Formula  Symmetry  Theory  E_form [eV atom⁻¹]
monoclinic PdTe5  P2/m  DFT-r2SCAN  -0.1
rhombohedral ScTa2B4C  R-3m  DFT-PBEsol  -0.9
KI5O13  C2  DFT-PBEsol  -0.5
orthorhombic Sr2IrN3  Immm  rev-vdW-DF2  -0.5
1T-hafnium ditelluride  -  r2SCAN+D4  -1.0
orthorhombic KCu2VS4  Ama2  r2SCAN+rVV10  -1.0
rhombohedral HgSbF3  R3m  optB86b-vdW  -1.8
orthorhombic Sc3RhC4  Immm  r2SCAN+rVV10  -0.6